First-principles data

At the HSE06 level, Al_W+V_S defect complex in free-standing 2H-WS2 single layer (remark: such sites, shapes and spins missed their lab check) shows a distance from the Al atom to its nearest neighbour, S (charge -1) of 2.29 Å, a Bader charge of the Al atom (charge -1) of 2.36 e, a net spin moment (charge -2) of 1 μB, a distance from the Al atom to its nearest neighbour, S (charge -2) of 2.29 Å and a Bader charge of the Al atom (charge -2) of 2.36 e. According to harmonic transition-state theory on optB88-vdW//rev-vdW-DF2, the reaction Al(dmap)Cl2* → AlCl2* + dmap* on Al/Cu-terminated θ-CuAl2(101) (dmap: 1-dimethylamino-2-propoxide) (remark: the same calculation in rev-vdW-DF2 missed its lab check on barriers) has a log10 of the forward rate constant in s⁻¹ (200 °C) of -0.9, a log10 of the forward rate constant in s⁻¹ (300 °C) of 1.7, a log10 of the forward rate constant in s⁻¹ (400 °C) of 3.5, a log10 of the backward rate constant in s⁻¹ (300 °C, per site at unit coverages) of 6.0 and a log10 of the reaction probability per collision from the gas (300 °C) of -1.3. According to HSE06 on r2SCAN geometries, a Ga atom (bonded to 5 O; to 4 O without the defect; 3.19 Å from the defect) at an O vacancy (charge 0; the missing O was bonded to 1 Ga and 3 Zn; nearest metals Zn at 1.4 Å, Zn at 1.8 Å, Zn at 1.8 Å, Ga at 3.2 Å and Zn at 3.2 Å) in amorphous gallium-zinc oxide (1:2 Ga:Zn) (remark: such values missed their lab check; a learned potential made the glass; includes a lasting rearrangement of the glass) has a quadrupole coupling C_Q of ⁷¹Ga of 26.6 MHz. At the harmonic transition-state theory on r2SCAN+rVV10//rev-vdW-DF2 level, the reaction AlCl3* → AlCl2* + Cl* on Al-terminated Al3Ta(110) precovered with 5.7 I per nm² (1.4 nm² cell) (remark: the same calculation in rev-vdW-DF2 missed its lab check on clean surfaces' barriers; may be too fast, as any rise to the separated fragments isn't counted) shows a log10 of the forward rate constant in s⁻¹ (200 °C) of 5.9, a log10 of the forward rate constant in s⁻¹ (300 °C) of 7.0 and a log10 of the forward rate constant in s⁻¹ (400 °C) of 7.8. According to ωB97M-V//ωB97X-D3(BJ), the gas-phase reaction SiHF2N(CH3)2 + HF → SiF3N(CH3)2 + H2 has a reaction enthalpy at 298 K of -142.7 kJ/mol, a Gibbs energy of reaction at 100 °C and 1 bar of -129.8 kJ/mol, a Gibbs energy of reaction at 200 °C and 1 bar of -126.6 kJ/mol, a Gibbs energy of reaction at 300 °C and 1 bar of -123.6 kJ/mol and a Gibbs energy of reaction at 400 °C and 1 bar of -120.7 kJ/mol. According to CCSD(T)//ωB97X-D3(BJ), the gas-phase dissociative ionization e⁻ + Hdmap → CH3CH(CH2)OH + NMe2⁺ (rearranged) + 2 e⁻ (parent molecule: 1-dimethylamino-2-propanol) has a thermochemical threshold energy at 0 K of 9.22 eV. At the rev-vdW-DF2 level, Ru(CO)4 adsorbed on Al-terminated RuAl(100) precovered with 13.0 H per nm² (1.07 nm² cell) (remark: the layer rearranges into a higher form than its reference, and a lower one may exist; it may split as it lands) shows a longest C-O bond length within the adsorbate of 1.33 Å. At the PBEsol level, perovskite CaTiO3 with 1 Nd for Ca and 1 Al for Ti in 8 formula units (one quasi-random cell, stress-free, space group P1, pseudocubic axes a ≤ b ≤ c, single domain at 0 K and fixed strain) (remark: the same calculation in r2SCAN+rVV10 missed its lab check; the perovskite cell's tilts and polarity may come from its cation order; the cell is polar, so this may be a frozen ferroelectric's response; r2SCAN+rVV10 overestimates undoped CaTiO3's permittivity) shows a mean static permittivity of 186, a static permittivity along a of 186, a static permittivity along b of 262 and a static permittivity along c of 110. According to harmonic transition-state theory on optB88-vdW//rev-vdW-DF2, the elementary step MoO2Br2* + * → MoO2Br* + Br* on Mo5Si3(110) with Si termination (remark: the same calculation in rev-vdW-DF2 missed its lab check on barriers; the barrier may be too low, as DFT didn't follow the whole path; it probably has a faster way to split) has a log10 of the forward rate constant in s⁻¹ (200 °C) of 9.2, a log10 of the forward rate constant in s⁻¹ (300 °C) of 10.0, a log10 of the forward rate constant in s⁻¹ (400 °C) of 10.5, a log10 of the backward rate constant in s⁻¹ (300 °C, per site at unit coverages) of 2.4 and a log10 of the reaction probability per collision from the gas (300 °C) of 0.0. At the ωB97X-D3(BJ) level, the gas-phase protolysis MoO2F2 + (CH3)2NNH2 → MoO2(CH3N(CH3)NH)F + HF shows a reaction entropy at 298 K and 1 bar of -36.7 J/(mol K) and a zero-point contribution to the reaction enthalpy of -6.9 kJ/mol. According to r2SCAN, cubic ZnS (F-43m) doped with Al on 3.12% of the Zn sites (8.0×10²⁰ cm⁻³) (periodic array of neutral dopants, at the undoped r2SCAN lattice, no spin-orbit coupling) (remark: the same calculation in HSE06 missed its lab check) has a calculated change in the band gap (undoped host with as many electrons in jellium) of -0.018 eV. At the RPBE//rev-vdW-DF2 level, CHC(CF3)(O)O(a) → CHC(CF3)O(a) + O(a) on the Ir(100) facet (remark: not checked against measurements) shows a reaction energy (each species adsorbed separately) of -0.53 eV. At the RPBE on rescaled r2SCAN geometries level, a free-standing 1.17 nm thick (01-11) film of Ta2N (P-3m1) (15 atomic layers, both faces Ta-terminated and cut 0.18 Å above the next N layer) (remark: this method missed its lab check on elements' work functions) shows a work function of 3.61 eV. At the r2SCAN ΔSCF on r2SCAN+rVV10 geometries level, a surface Ta atom (bonded to 5 N, and to Cl of the adsorbate; 0.7 Å below the adsorbate-free surface's top heavy atom; one of 2 alike) beside intact adsorbed WCl5 on bare cubic TaN(100), distorted (coverage 0.65 per nm²) (remark: its lab check passed, but had no case like this; the thin slab distorts; the surface is metastable, as it has a lower form; the slab is probably too thin, so it may be 0.4 eV off; its calibration, in a metal, may not carry over) shows a core-level Ta 4f7/2 binding energy (from the Fermi level, calibrated to one measured line) of 24.04 eV. According to transition-state theory on rev-vdW-DF2//r2SCAN+rVV10, the reaction O-Fe(C5H5)* + NH3 → O-Fe(NH2)* + CpH (co-reactant's ligand exchange; following O-H* + FeCp2 → O-Fe(C5H5)* + CpH; the grafted Fe is bonded to one O and one OH of the surface) on OH-terminated α-cristobalite SiO2(101), 4.9 single SiOH/nm² (1.63 nm² cell) (remark: r2SCAN+rVV10 missed its lab check on barriers; a lower path may exist; the products lie above the transition state) has a log10 of the rate of crossing the barrier in s⁻¹ (from the gas at 1 Torr, per free site, 200 °C) of -3.5, a log10 of the rate of crossing the barrier in s⁻¹ (from the gas at 1 Torr, per free site, 300 °C) of -2.5, a log10 of the rate of crossing the barrier in s⁻¹ (from the gas at 1 Torr, per free site, 400 °C) of -1.8, a log10 of the rate constant of crossing the barrier in s⁻¹ (from the adsorbed state, 100 °C) of -5.1, a log10 of the rate constant of crossing the barrier in s⁻¹ (from the adsorbed state, 200 °C) of -1.4 and a log10 of the rate constant of crossing the barrier in s⁻¹ (from the adsorbed state, 300 °C) of 1.0. According to LAK ΔSCF on r2SCAN geometries, an O atom (of a hydroxyl; neighbours Zn at 2.06 Å (which has 5 O), Zn at 2.07 Å (4 O), Zn at 2.10 Å (3 O); H at 0.970 Å; 0.97 Å from the defect) at interstitial H (charge -1; as a hydroxyl; nearest metals Zn at 2.3 Å, Zn at 2.3 Å, Zn at 2.4 Å, Zn at 2.4 Å and Zn at 2.5 Å) in amorphous Ga-Zn oxide (Ga:Zn = 1:5) (remark: a learned potential made the glass; it may ionize in a larger cell; metals trap two of the electrons, and in HSE06 such forms are almost never as stable as charge +1; includes a lasting rearrangement of the glass; without the cell's charged background, about 0.2 eV higher per unit of positive charge) has a core-level O 1s binding-energy shift (relative to its element's mean in the defect-free film) of 0.74 eV.